Within r²SCAN with the coupling to phonons, ThLuNH₃ [No. 156] is found to have a Sommerfeld coefficient γ in r2SCAN of 11.53 mJ/(mol K²). Au₂Sc [No. 139] was studied in r²SCAN with the coupling to phonons, where its Sommerfeld coefficient γ in r2SCAN equals 2.75 mJ/(mol K²). CuPt₂B [No. 63] was studied in r²SCAN with the coupling to phonons, where its Sommerfeld coefficient γ in r2SCAN equals 2.99 mJ/(mol K²). Within r²SCAN with the coupling to phonons, Y₂P [No. 166] is found to have a Sommerfeld coefficient γ in r2SCAN of 9.32 mJ/(mol K²).